Crystal	Symmetry	Case	Method	Remark	Result
low-k OSG Si-O scission by F⁻(aq) with NH4⁺(aq) (cluster model Si(CH3)3-OSiH3)	-	3 further explicit waters, etchant at 1 mol/L, its parts already together, associative path	PBE0-D3(BJ)/SMD//B3LYP-D4	this method missed its lab check	Gibbs energy barrier at 25 °C (largest rise from the reactants or any minimum reached first) 87.3 kJ/mol; log10 of the Eyring rate per bond in s⁻¹ (25 °C, 1 mol/L of preassociated etchant) -2.5
amorphous Si2N2O	-	one Kr atom, at one cell's bottleneck, in a ring of 6 Si, 3 N and 3 O atoms, centred 1.46 Å from the nearest atom of the undisturbed glass, closest contact Kr to Si 2.24 Å	PBE0-D3(BJ) on r²SCAN+rVV10 geometries	not checked against measurements; a learned potential made the glass; bonds of the glass change	barrier to permeation (highest point of the easiest path through the glass, relative to the free gas) 7.41 eV
Si0.5Ge0.5(100)-(2×1) surface, each dimer atom capped by one Cl	-	etch step Cl2(g) → Cl (held as an anion, near the surface but with no covalent bond to it) + Cl (on the site's own Ge and its neighbour Si), with the surface's Ge-Si (the named bond) parted (the first reaction of Cl2 near the Ge-Si dimer bond of (*Si)2(*SiCl)GeCl), at a site where one Si atom starts bonded to Cl at 2.04, Ge at 2.38, Ge at 2.39, Ge at 2.46 Å, 1.22 nm² cell	transition-state theory on RPBE//r²SCAN+rVV10	r2SCAN+rVV10 missed its lab check on barriers; another bond may react more easily; one random arrangement of the alloy	log10 of the rate of crossing the barrier in s⁻¹ (from the gas at 1 Torr, per free site, 25 °C) -17.3; log10 of the rate of crossing the barrier in s⁻¹ (from the gas at 1 Torr, per free site, 250 °C) -8.8; log10 of the rate of crossing the barrier in s⁻¹ (from the gas at 1 Torr, per free site, 600 °C) -4.2
a shorted capacitor of wurtzite Al0.67Sc0.33N (0001) between Ti-ended TiN(111) electrodes	-	8 cation planes thick, ordered alloy with zigzag chains of the rarer cation, rock-salt TiN strained to fit the film, single domain, with 1/3 N added for each outermost cation at its top interface, polarized toward the top interface	r²SCAN+rVV10	not checked against measurements; the electrode is strained by up to 5.6%	out-of-plane zero-field polarization of the structure in the film's middle (counted from the layered hexagonal structure) 111.3 μC/cm²; electric displacement field in the film's middle 114.2 μC/cm²; out-of-plane strain in the film's middle (relative to the bulk at the same in-plane lattice) 0.8 %
InGaZnO4 with an amorphous structure	-	O atom (bonded to 1 Ga and 2 Zn; 3.90 Å from the defect) at an O vacancy (charge +2; the missing O was bonded to 2 In and 1 Zn; nearest metals Zn at 2.1 Å, In at 2.2 Å, In at 2.4 Å, Ga at 3.1 Å and Ga at 3.4 Å)	LAK on r²SCAN geometries	such values missed their lab check; a learned potential made the glass	quadrupole coupling C_Q of ¹⁷O -2.55 MHz
the reaction Rh(acac)3* → Rh(CH3C(O)CHC(CH2)O)(acac)2* + H* on Rh(111)	-	acac: acetylacetonate	harmonic transition-state theory on optB88-vdW//rev-vdW-DF2	the same calculation in rev-vdW-DF2 missed its lab check on barriers	log10 of the forward rate constant in s⁻¹ (200 °C) 8.9; log10 of the forward rate constant in s⁻¹ (300 °C) 9.6; log10 of the forward rate constant in s⁻¹ (400 °C) 10.1; log10 of the backward rate constant in s⁻¹ (300 °C, per site at unit coverages) 0.3; log10 of the reaction probability per collision from the gas (300 °C) 0.0
a-In-Ga-Zn-O with an In:Ga:Zn atomic ratio of 2:1:3	-	-	G0W0 from r²SCAN	a learned potential made the glass; larger cells give narrower gaps	computed gap with tail states 2.57 eV
HfCp2Me2 adsorbed on TiN(111), with a full layer of O in the places of the next N	-	coverage 1.08 per nm², intact	vdW-DF2	not checked against measurements; an idealized termination; a bond of the surface opens	adsorption energy (negative if bound) -1.07 eV
the gas-phase reaction SiH3(CH2Ph) → SiH2 + toluene	-	-	PBE0-D3(BJ)	-	magnitude of the transition state's imaginary frequency 1137 cm-1; Si-H distance in the transition state (breaking bond) 1.507 Å; Si-C distance in the transition state (breaking bond) 2.334 Å; C-H distance in the transition state (forming bond) 1.585 Å
ruthenium aluminide	Pm-3m	in uniaxial strain normal to (100), lateral lattice held	DFT-PBEsol	not checked against measurements; the structure may change to another form before the highest stress; the functionals may not fail in the same way; in r2SCAN an instability sets in before the peak	ideal strength in uniaxial strain (first peak of the true stress) 39.9 GPa; engineering tensile strain at the peak stress 54 %
thermal ALD recipe for Mo on Mo(321) that doses Mo(CH2CHCH2)Cp(CO)2, O3 and H2 in that order	-	doses: 10 Pa for 2 s then 100 Pa for 10 s then 100 Pa for 10 s, with 5 s purges	a mean-field microkinetic model on RPBE//rev-vdW-DF2 (worse than guessing on published processes)	this model missed its lab check; every site acts as a step edge in the model; the precursor already loosens a ligand as it lands; the model has no sink for the precursor's carbon, so any that stays limits growth; saturation is unsure, as dense layers rebuild the surface; self-limited growth; the outcome rests on a by-product's vapour pressure, which is very unsure	net Mo growth per cycle (300 °C) 1.6 atoms/nm²
YAl3N4 (yttrium aluminum nitride)	Cm	substitutional Ge impurity at the Y site (Ge_Y), an ordered alloy	HSE06 + a hydrogenic model with r²SCAN's band mass	the host's gap may be too narrow; this method missed its lab check	transition level above valence band (+1/0) 3.70 eV; transition level below conduction band (+1/0) 0.04 eV